First-principles data

## bare Cu(100) surface, surface Cu atom (bonded to 8 Cu, and to Si and I of the adsorbate; 0.1 Å above the adsorbate-free surface's top heavy atom; one of 2 alike) beside reacted SiH2I2 (split into SiH2 (on Cu) and 2 × I (on Cu)), coverage 0.99 per nm²
RPBE ΔSCF on r2SCAN+rVV10 geometries results
remark: its lab check passed, but had no case like this; other products may be lower
Cu 2p3/2 core-level binding energy relative to EF (calibrated against one experimental peak): 932.87 eV
EB(Cu 2p3/2) − EB(substrate Cu 2p3/2): 0.06 eV